Computed values

According to r2SCAN on HSE06 geometries, Ga on the Al site complexed with Mg on the Al site in sapphire (alumina) (charge 0, spin 1/2, about C1 symmetry, nucleus: O with 4 Al at 1.88 to 2.03 Å, 2.48 Å from the atom with the most spin) has a quadrupole coupling eQVzz/h of ¹⁷O of -1.15 MHz and a net spin on the atom (in its Voronoi cell) of 0.164 electrons. According to DD-PBE0 on HSE06 geometries, Ca on the Hf site complexed with Ta on the Hf site in m-hafnium oxide (charge -2, spin 1/2, about C1 symmetry, nucleus: O with 1 Hf at 1.98 Å, 1 Ta at 1.99 Å and 1 Ca at 2.33 Å, 1.99 Å from the atom with the most spin) (remark: the sign means little, as η is near 1) has a quadrupole coupling eQVzz/h of ¹⁷O of -1.90 MHz.